First-principles data

[HSE06 hybrid DFT] Li2O (space group #225), +4.5% shear strain between [001] and [110]: calculated band gap = 6.6 eV [expt.: unstrained Li2O (Fm-3m): band gap = 8.0 eV (single crystal)]
[r2SCAN meta-GGA] PdAgO2 (space group #47): volume = 14 Å³ per atom
[PET-OMat-S (machine-learned potential)] half-Heusler PtTiGe (space group #216), at 12 GPa: mean lattice thermal conductivity at 300 K = 31.64 W/(m K), mean lattice thermal conductivity at 300 K with a single isotope of each element = 32.55 W/(m K)
[GGA-PBEsol] Zr2HfSiC4 (space group #156), +0.75% biaxial strain in the (11-20) plane (remark: without LO-TO splitting): top optical phonon = 740 cm⁻¹